Computed values

crystal & system & method & remark & result \\
\hline
bare W(110) & reaction HfI4 → HfI3* + I* at a full inhibitor layer of butanethiol (bound by BuSH → C4H9S* + ½ H2; 6.1 per nm²), less one molecule per cell,, 1.48 nm² cell, gas at 10 Pa & transition-state theory on r2SCAN+rVV10 & not checked against measurements; from a constrained structure, not a true saddle; the inhibitors move aside, over an unknown barrier; the reference layer relaxed to a lower form; the top may be a constrained point on the way into the layer; with estimated vibrations & Arrhenius activation energy of the reaction from the adsorbed state at 250 °C 1.99 eV; log10 of the attempt frequency for reaction from the adsorbed state in s⁻¹ at 250 °C 12.5; log10 of the first-order rate constant for reaction of the adsorbed species, in s⁻¹, at 250 °C -6.7; log10 of the reverse rate constant in s⁻¹ at 250 °C -1.4; log₁₀ of the forward reaction rate per surface site (s⁻¹) at 250 °C, back reaction ignored -16.3 \\
amorphous HfO$_{2}$ with 6.7 OH per 100 Å² of surface & reaction [C6H6N]* + HfCp(OMe)3 → OMe* + [C6H6N]Hf(C5H5)(OMe)2 (HfCp(OMe)3 = (cyclopentadienyl)trimethoxohafnium) at a full inhibitor layer of aniline (bound by aniline + OH* → C6H6N* + H2O; 4.2 per nm²), 1.19 nm² cell, gas at 10 Pa & transition-state theory on HSE06-D3(BJ)//r2SCAN+rVV10 & not checked against measurements; one patch of a glass that a learned potential made; with estimated vibrations & Arrhenius activation energy of the reaction from the adsorbed state at 250 °C 1.82 eV; log10 of the first-order rate constant for reaction of the adsorbed species, in s⁻¹, at 250 °C -10.1; log10 of the reverse rate constant in s⁻¹ at 250 °C -5.6; log10 γ (γ = reaction probability per collision) at 250 °C -22.4 \\
clean TiN(100) & reaction [C7H5O2]* + MoCl5 → Cl* + [C7H5O2]MoCl4* at a full inhibitor layer of benzoic acid (bound by PhCOOH → C7H5O2* + ½ H2; 5.6 per nm²), 1.78 nm² cell & r2SCAN+rVV10 & not checked against measurements; from a constrained structure, not a true saddle; its electronic state is in doubt; the adsorbed precursor is ionized, so this holds only at about one per cell & E$_{TS}$ − E$_{IS}$, with the adsorbed state as initial state (IS) 9.66 eV \\
methylated amorphous SiO$_{2}$ as a model for SiOCH, with 2.8 Si–CH$_{3}$ nm⁻² and 1.4 OH nm⁻² & reaction CoCp(CO)2 → Co(C5H5)(CO)* + CO (CoCp(CO)2 = dicarbonyl(cyclopentadienyl)cobalt) at a full inhibitor layer of acetic acid (bound by AcOH + OH* → C2H3O2* + H2O; 0.7 per nm²), 1.45 nm² cell, gas at 10 Pa & transition-state theory on ωB97M-V//r2SCAN+rVV10 & not checked against measurements; its electronic state is in doubt; one patch of a glass that a learned potential made; the slab may have a lower form; with estimated vibrations & Arrhenius activation energy of the reaction from the adsorbed state at 250 °C 1.63 eV; log10 of the first-order rate constant for reaction of the adsorbed species, in s⁻¹, at 250 °C -3.2; log10 of the reverse rate constant in s⁻¹ at 250 °C 11.2; log10 γ (γ = reaction probability per collision) at 250 °C -13.6 \\